[r²SCAN+rVV10] amorphous SiO₂ with a surface Si-CH₃ density of 4.1 nm⁻², etch step (*O)3Si(CH3) + HF(g) + H2O(g) → (*O)3SiF + CH4(g) + H2O(g) (HF replacing CH3, with H2O as the proton's relay), Si center with bond distances of 1.61, 1.64 and 1.66 Å to O and 1.84 Å to C before reaction, 1.84 Å bond cleaved, 1.45 nm² simulation cell (remark: not checked against measurements; one patch of a glass that a learned potential made; one site of one small amorphous model): combined adsorption energy E_ads of both molecules in the pre-reaction complex (negative if favourable) = -1.12 eV
[HSE06-D3(BJ)//r²SCAN+rVV10] dimer-reconstructed Si(100)-(2×1) surface with each dimer atom capped by one H, etch step (*Ge)(*Si)(*SiH)SiF + HF(g) + H2O(g) → (*Ge)(*SiH)SiF2 + *SiH + H2O(g) (HF breaking the Si-Si back bond, with H2O as the proton's relay; Ge in place of one of the site's Si neighbours), 1.18 nm² supercell (remark: not checked against measurements): combined adsorption energy of the two reactant molecules before reaction (negative = exothermic) = -0.78 eV, reaction energy ΔE = E(separated products) − E(separated reactants) = -0.67 eV, reaction energy to the adsorbed products, referenced to the separated reactants, excluding desorption = -0.98 eV, desorption energy of the gaseous reaction product = 0.30 eV